First-principles data

Q: What does DFT-r2SCAN give for InGa<sub>2</sub>AlO<sub>6</sub> in R-3 (-0.75% equibiaxial strain in (0001)) (remark: without LO-TO splitting)?
A: The ω<sub>max</sub>(Γ) is 713 cm^-1.